Formula & Symmetry & Theory & Mean atomic volume [Å³/atom] \\
\hline
GaInAs2 & Pmm2, orthorhombic & PBEsol+D3 & 20.2 \\